Computed values

formula, symmetry, functional, holes' distance to the next band at their edge [eV]
monoclinic Mg11CdZn12O24, "Pm, #6", r²SCAN+rVV10, 0.04
tetragonal LiZn2BS4, "I-4, #82", "a calculation of effective masses (r²SCAN on HSE06's structure, without spin-orbit coupling)", 0.00
rhombohedral BN, "R3m, #160", "a calculation of effective masses (r²SCAN on HSE06's structure, without spin-orbit coupling)", 0.00
corundum-type Ga2O3, -, "a calculation of effective masses (r²SCAN on HSE06's structure, without spin-orbit coupling)", 0.22
monoclinic BiAsO4, "P2_1/m, #11", "a calculation of effective masses (r²SCAN on HSE06's structure, without spin-orbit coupling)", 0.06
rhombohedral La2(CN2)3, "R-3c, #167", "a calculation of effective masses (r²SCAN on HSE06's structure, without spin-orbit coupling)", 0.00
TiSn2O6, P42/mnm, "a calculation of effective masses (r²SCAN on HSE06's structure, without spin-orbit coupling)", 0.70
monoclinic NaLi5BeTe4, "C2/c, #15", r2SCAN, 0.02
monoclinic BiCuO2, "P2_1/m, #11", r2SCAN, 0.54